Simulation summary

According to r2SCAN with HSE06 band edges, the point defect Vac_{V} in ScVO4 (scandium orthovanadate) in Cmcm, orthorhombic (under the most favorable growth conditions for the defect) (remark: further charges may be stable) has a ΔEf(q = -3) with the Fermi energy at the VBM of 15.21 eV, a ΔEf(q = -4) with the Fermi energy at the VBM of 20.71 eV and a ΔEf(q = -5) with the Fermi energy at the VBM of 24.69 eV.
At the r2SCAN with HSE06 band edges level, the point defect N_{Ga} in ordered Ga0.75Al0.25N in Cm, monoclinic (on the 2a site, fractional coordinates 0, 0, 0) shows an unpaired-electron count n_unp at a net charge of +2 of 0.00, an unpaired-electron count n_unp at a net charge of +1 of 1, an unpaired-electron count n_unp at a net charge of 0 of 0.00 and an unpaired-electron count n_unp at a net charge of -1 of 1.
At the r2SCAN meta-GGA level, Ni migration by the vacancy mechanism in TiN in Fm-3m (rock-salt, on Ti's site, paired with a vacancy of Ti) shows a migration barrier in all three dimensions of 2.59 eV.
According to r2SCAN meta-GGA, a (100)-oriented surface of Ti-Au-In compound TiAuIn in F-43m, cubic (outermost layer Au, subsurface TiIn, from the bulk band edges) has an ionization potential (IP) of 4.88 eV.
At the r2SCAN+rVV10 with HSE06 band edges level, the point defect V_{Sn} in Mg2SnSiAs4 in I-4, tetragonal (remark: further charges may be stable) shows a luminescence band width at room temperature for capture of an electron by the defect with charge +1 of 0.41 eV.
According to r2SCAN meta-GGA, a (114)-oriented surface of lead zirconium oxide PbZr3O8 in I-42m, tetragonal (outermost layer O (out of 3 O), subsurface O, a half-occupied layer of O and 2 Zr, from the bulk band edges) has an electron affinity of 5.17 eV.
According to HSE06 hybrid DFT, a random alloy of CaV0.25Mo0.75O3 in Pnma has a computed bandgap energy of 1.28 eV.
At the r2SCAN meta-GGA level, a (111)-oriented surface of cubic Laves phase SrAl2 (outermost layer a half-occupied layer of Al, subsurface Sr) shows a directionally averaged tensile surface stress of 0.9 N/m.
According to HSE06 hybrid DFT, the S–vacancy pair moving on the O sublattice in zircon-type hafnium(IV) silicate (q = +2) (remark: this method missed its lab check) has a migration energy for three-dimensional diffusion of 2.51 eV.
At the r2SCAN meta-GGA level, the barium scandium oxide Ba2ScO4 in I4/mmm, tetragonal shows a nearest-neighbour bond length d(Sc–O) of 2.09 angstrom and a nearest-neighbour bond length d(Ba–O) of 2.65 angstrom.
According to r2SCAN meta-GGA, a (001)-oriented surface of ivsite (Na3(HSO4)(SO4)) (outermost layer O, subsurface Na (out of NaO), O (out of NaO) and SO, from the bulk band edges) has an ionization potential (IP) of 6.57 eV.
According to r2SCAN with HSE06 band edges, the point defect V_{Sc} in yttrium scandium oxide YSc3O6 in Ia-3, cubic (under the most favorable growth conditions for the defect) has a ΔEf(q = +3) with the Fermi energy at the VBM of 3.52 eV, a ΔEf(q = +2) with the Fermi energy at the VBM of 3.67 eV, a ΔEf(q = +1) with the Fermi energy at the VBM of 4.54 eV, a ΔEf(q = 0) with the Fermi energy at the VBM of 5.40 eV, a ΔEf(q = -2) with the Fermi energy at the VBM of 8.37 eV and a ΔEf(q = -3) with the Fermi energy at the VBM of 10.13 eV.
At the r2SCAN meta-GGA level, the (100) surface of ScPtGe in Pnma (ending in 2 Sc over PtGe and, on the other side, ending in PtGe over PtGe) shows an avg. surface energy γs of 1.63 J m⁻² and a half the trace of the mean surface stress tensor (tensile positive) of 0.6 N/m.
At the r2SCAN+rVV10 with HSE06 band edges level, the point defect Co_{Cd} in ordered Hg0.25Cd0.75Se in Pmn2_1, orthorhombic (Wyckoff 2a (0, 0.83, 0.5), at the chemical potential limit that most favors the defect) shows a formation energy for EF in the middle of the band gap of 0.16 eV.
According to r2SCAN meta-GGA, the Ti_{Al}–Y_{Al} complex in wurtzite aluminium nitride in P6_3mc, hexagonal has an E(d = 4.37 Å) − E(nearest pair) for q = +1 (lowest found) of 0.13 eV.
At the HSE06 hybrid DFT level, a random alloy of BaSrSiO4 in Pnma (remark: The cell didn't keep the structure that is given, since the atoms of one kind of site moved 0.28 Å together, so its values are those of a distorted form) shows a computed bandgap energy of 6.33 eV.